Simulation summary

Calculations on fluorine at the oxygen position neighboring magnesium at the titanium position (F_O–Mg_Ti) in tetragonal STO (space group I4/mcm, No. 140) (charge 0, spin 1/2, on the O site with 4 Sr and 2 Ti at a mean 2.49 Å, about C1 symmetry, nucleus: Sr with 11 O at 2.61 to 2.92 Å and 1 F at 2.97 Å, 2.72 Å from the atom with the most spin) with hybrid DFT (HSE06) (remark: this charge is never the stable one; some of the distortion may be the host's own) yield a nuclear quadrupole coupling constant of ⁸⁷Sr of -12.7 MHz, a quadrupolar asymmetry parameter η_Q of 0.55, a ∫(ρ↑ − ρ↓) dV over the atom's Voronoi cell of -0.002 electrons, a local s-channel spin population (PAW-sphere projection) of -0.002 electrons and a N_d↑ − N_d↓ in the atom's PAW sphere of -0.001 electrons.